Calculated properties

When the reaction O-H* + ZnEt2 → O-ZnEt* + C2H6 (first ligand exchange) on a-Al2O3 surface, OH coverage 7.2 nm⁻² (1.11 nm² simulation cell) is calculated with transition-state theory on r2SCAN+rVV10 (remark: this method missed its lab check on barriers; one patch of a glass that a learned potential made), the lg(k/s⁻¹), adsorbed state → TS, at 100 °C is 8.4, the lg(k/s⁻¹), adsorbed state → TS, at 200 °C is 9.2, the lg(k/s⁻¹), adsorbed state → TS, at 300 °C is 9.7 and the lg(k/s⁻¹), adsorbed state → TS, at 400 °C is 10.1.

We ran transition-state theory on rev-vdW-DF2//r2SCAN+rVV10 on the etch step (*O)SiF3 + HF(g) + NH3(g) → *OH + NH3(g) + SiF4(g) (HF breaking the last Si-O back bond, with NH3 as the proton's relay) on α-cristobalite SiO2(101) at a single-silanol coverage of 4.9 groups/nm² (lateral cell size: 1.63 nm²) (remark: r2SCAN+rVV10 missed its lab check on barriers; a barrierless path may exist; a higher saddle may lie on the way; a lower path may exist; a proton is already shared or passed in the adsorbed state; the products lie above the transition state; the saddle covers only a later part of the step) and found that its log₁₀[k(25 °C)/s⁻¹] for reaction from the adsorbed complex is 2.4, its log₁₀[k(250 °C)/s⁻¹] for reaction from the adsorbed complex is 7.3 and its log₁₀[k(600 °C)/s⁻¹] for reaction from the adsorbed complex is 10.0.

When the reaction Si-H* + Al(OMe)3 → Si-Al(OMe)2* + MeOH (ligand exchange on a hydrogen-ended surface) on 2×1-reconstructed Si(100) surface with each dimer atom capped by a single hydrogen atom (computational cell spanning 1.18 nm^2) is calculated with transition-state theory on HSE06-D3(BJ)//r2SCAN+rVV10 (remark: not checked against measurements; the products lie above the transition state), the log10(kf/s⁻¹) at 100 °C starting from the adsorbed pre-reaction complex is 1.5, the log10(kf/s⁻¹) at 200 °C starting from the adsorbed pre-reaction complex is 3.9, the log10(kf/s⁻¹) at 300 °C starting from the adsorbed pre-reaction complex is 5.5 and the log10(kf/s⁻¹) at 400 °C starting from the adsorbed pre-reaction complex is 6.7.

When the reaction GeH3* → GeH2* + H* (decomposition of an adsorbed fragment; the group's H moves to a surface Ge atom that is three or more bonds from its site) at the two atoms of one dimer (Ge-GeH3 and Ge-H) on otherwise clean 2×1-reconstructed Ge(001) under an in-plane strain of −1.5% (2.48 nm² simulation cell) is calculated with transition-state theory on rev-vdW-DF2//r2SCAN+rVV10 (remark: r2SCAN+rVV10 missed its lab check on barriers; a lower path may exist), the log10 of the rate constant in s⁻¹ at 300 °C is 3.6, the log10 of the rate constant in s⁻¹ at 400 °C is 4.9 and the log10 of the rate constant in s⁻¹ at 500 °C is 5.9.

We ran transition-state theory on RPBE//r2SCAN+rVV10 on the reaction SiH3(NiPr2) → SiH3* + NiPr2* (dissociative adsorption) on clean tantalum (110) surface (1.23 nm² simulation cell) (remark: r2SCAN+rVV10 missed its lab check on barriers; a barrierless path may exist; a lower path may exist) and found that its lg(k/s⁻¹), adsorbed state → TS, at 100 °C is 10.5, its lg(k/s⁻¹), adsorbed state → TS, at 200 °C is 11.0, its lg(k/s⁻¹), adsorbed state → TS, at 300 °C is 11.4 and its lg(k/s⁻¹), adsorbed state → TS, at 400 °C is 11.6.

We ran transition-state theory on r2SCAN+rVV10 on the reaction AlMe3 → AlMe2* + Me* (dissociative adsorption) on clean copper (100) surface (1.01 nm² simulation cell) (remark: this method missed its lab check on barriers; the saddle may be that of another motion) and found that its lg(k/s⁻¹), adsorbed state → TS, at 100 °C is 9.0, its lg(k/s⁻¹), adsorbed state → TS, at 200 °C is 9.8, its lg(k/s⁻¹), adsorbed state → TS, at 300 °C is 10.3 and its lg(k/s⁻¹), adsorbed state → TS, at 400 °C is 10.7.

We ran transition-state theory on HSE06-D3(BJ)//r2SCAN+rVV10 on the ligand transfer O* + COCl2 → O-COCl* + Cl*, which hands Cl to a top Zr atom (originally bonded to 6 O) on clean monoclinic ZrO2(-111) surface (in-plane supercell area: 1.33 nm2) (remark: not checked against measurements; a lower path may exist) and found that its log10 of the rate coefficient in s⁻¹ for crossing the activation barrier from the adsorbed state, 150 °C is 10.4, its log10 of the rate coefficient in s⁻¹ for crossing the activation barrier from the adsorbed state, 250 °C is 10.7 and its log10 of the rate coefficient in s⁻¹ for crossing the activation barrier from the adsorbed state, 350 °C is 11.0.

When the reaction N-InMe(NH2)* + NH3 → N-In(NH2)2* + CH4 (co-reactant's ligand exchange; following N-H* + InMe3 → N-InMe2* + CH4 and then N-InMe2* + NH3 → N-InMe(NH2)* + CH4; the grafted In is bonded to one N and two NH2 of the surface) on β-Si3N4(0001) with 6.0 NH2 and 6.0 NH per nm² (1.50 nm² cell) is calculated with transition-state theory on HSE06-D3(BJ)//r2SCAN+rVV10 (remark: r2SCAN+rVV10 missed its lab check on barriers), the log10(kf/s⁻¹) at 300 °C starting from the adsorbed pre-reaction complex is -0.9 and the log10(kf/s⁻¹) at 400 °C starting from the adsorbed pre-reaction complex is 1.1.

We ran transition-state theory on HSE06-D3(BJ)//r2SCAN+rVV10 on the reaction O-H* + BCl3 → O-BCl2* + HCl (first ligand exchange) on hydroxylated monoclinic HfO2 (001) with a bridging OH density of 7.6 nm⁻² (computational cell spanning 1.06 nm^2) (remark: r2SCAN+rVV10 missed its lab check on barriers; a higher saddle may lie on the way; a lower path may exist) and found that its log10(kf/s⁻¹) at 100 °C starting from the adsorbed pre-reaction complex is -1.2, its log10(kf/s⁻¹) at 200 °C starting from the adsorbed pre-reaction complex is 1.9, its log10(kf/s⁻¹) at 300 °C starting from the adsorbed pre-reaction complex is 4.0 and its log10(kf/s⁻¹) at 400 °C starting from the adsorbed pre-reaction complex is 5.4.

When the reaction PH2C(CH3)3(g) → PHC(CH3)3* + H* (dissociative adsorption) at the two atoms of one dimer (bare As and bare As) on clean InAs(001)-β2(2×4) (the dimer is a top one, 2.96 nm² cell) is calculated with transition-state theory on r2SCAN+rVV10 (remark: this method missed its lab check on barriers; the adsorbed state is at another site), the lg(k/s⁻¹), adsorbed state → TS, at 400 °C is 0.5, the lg(k/s⁻¹), adsorbed state → TS, at 550 °C is 2.8 and the lg(k/s⁻¹), adsorbed state → TS, at 700 °C is 4.4.

When the reaction F* + H* → HF(g) (recombinative desorption) at two top atoms that face each other across a trough (Si-F and Ge-H) on otherwise H-passivated Si(110) surface (1.25 nm² simulation cell) is calculated with transition-state theory on HSE06-D3(BJ)//r2SCAN+rVV10 with a CCSD(T) cluster correction (remark: r2SCAN+rVV10 missed its lab check on barriers; the products lie above the transition state; the saddle may be that of another motion), the log10 of the rate constant in s⁻¹ at 400 °C is -8.9, the log10 of the rate constant in s⁻¹ at 600 °C is -3.7, the log10 of the rate constant in s⁻¹ at 800 °C is -0.4 and the log10 of the rate constant in s⁻¹ at 1000 °C is 1.8.

When the ligand transfer F* + In(CH3)3 → CH3* + InF(CH3)2, which hands CH3 to a top Hf atom (originally bonded to 6 F) on HfF4 (100) surface (in-plane supercell area: 1.52 nm2) is calculated with transition-state theory on r2SCAN+rVV10 (remark: this method missed its lab check on barriers; the products lie above the transition state), the log10 of the rate coefficient in s⁻¹ for crossing the activation barrier from the adsorbed state, 150 °C is 11.9, the log10 of the rate coefficient in s⁻¹ for crossing the activation barrier from the adsorbed state, 250 °C is 12.0 and the log10 of the rate coefficient in s⁻¹ for crossing the activation barrier from the adsorbed state, 350 °C is 12.1.

When the reaction O-H* + ZrCl4 → O-ZrCl3* + HCl (first ligand exchange) on hydroxylated hexagonal La2O3(0001), with 10.0 OH per nm² (1.20 nm² cell) is calculated with transition-state theory on HSE06-D3(BJ)//r2SCAN+rVV10 (remark: r2SCAN+rVV10 missed its lab check on barriers; a higher saddle may lie on the way; the products lie above the transition state), the log10 of the rate coefficient in s⁻¹ for the barrier crossing out of an intermediate at 100 °C is 1.0, the log10 of the rate coefficient in s⁻¹ for the barrier crossing out of an intermediate at 200 °C is 3.7, the log10 of the rate coefficient in s⁻¹ for the barrier crossing out of an intermediate at 300 °C is 5.4 and the log10 of the rate coefficient in s⁻¹ for the barrier crossing out of an intermediate at 400 °C is 6.6.

We ran transition-state theory on HSE06-D3(BJ)//r2SCAN+rVV10 on the reaction AlCH3(g) + H* → AlH(CH3)* (insertion in a surface bond) at a surface N atom on AlN(000-1) under H coverage (H on three of every four top atoms, 1.00 nm² cell) (remark: not checked against measurements) and found that its log10(kf/s⁻¹) at 1100 °C starting from the adsorbed pre-reaction complex is 10.0, its log10(kf/s⁻¹) at 1350 °C starting from the adsorbed pre-reaction complex is 10.5 and its log10(kf/s⁻¹) at 1600 °C starting from the adsorbed pre-reaction complex is 10.8.

When the reaction CH4(g) → CH3* + H* (dissociative adsorption; CH3 goes to the In rest atom and H to the In adatom) at an adatom and the nearest rest atom (bare In and bare In) on clean InN(0001)-2×2 with In adatoms (1.30 nm² cell) is calculated with transition-state theory on r2SCAN+rVV10 (remark: this method missed its lab check on barriers; its electronic state is in doubt; the path was followed in a higher electronic state; the surface has already gained unpaired spins), the lg(k/s⁻¹), adsorbed state → TS, at 400 °C is -0.4, the lg(k/s⁻¹), adsorbed state → TS, at 550 °C is 1.7 and the lg(k/s⁻¹), adsorbed state → TS, at 700 °C is 3.3.

When the etch step Cl2(g) → Cl (on 1 O and 1 Zn) + Cl (on 2 Zn), with the surface's Zn-O formed, and Zn-O parted (Cl2 breaking its Cl-Cl bond) on clean (10-10) face of ZnO in the wurtzite structure (lateral cell size: 1.34 nm²) is calculated with transition-state theory on HSE06-D3(BJ)//r2SCAN+rVV10 (remark: not checked against measurements; a lower path may exist), the log₁₀[k(25 °C)/s⁻¹] for reaction from the adsorbed complex is 11.8.